Fe2CoIr (Fm-3m), (111) surface by r2SCAN -> specific surface energy 2.56 J m⁻²
Cs2RbTaO4 (R-3) by PBE0 -> calculated minimum direct band gap 5.62 eV, ρ_calc 4.77 g/cc, formation energy ΔEcp relative to the most competing phases 18 meV atom⁻¹
Cs2LiCoH6 (P-3m1) by r2SCAN+rVV10 -> incompressibility 22 GPa
Fe8Co7Ni (R3m) by r2SCAN -> net magnetic moment μ 2.28 μB per atom
L21 Fe2TiGe by r2SCAN+rVV10 -> net magnetic moment μ 0.00 μB per atom
Al2O3 (Cm) by HSE06 -> calculated electronic band gap 5.46 eV; vs expt.: Al2O3 (α, R-3c): band gap = 8.7 eV (single crystal)
Ta2V4O9 (P321) by r2SCAN+U, with HSE06's ε∞ -> highest Γ-point phonon frequency including LO–TO splitting 743 cm-1
ZnSb2 (Pna21), (100) surface by r2SCAN+rVV10 -> ionization energy 4.61 eV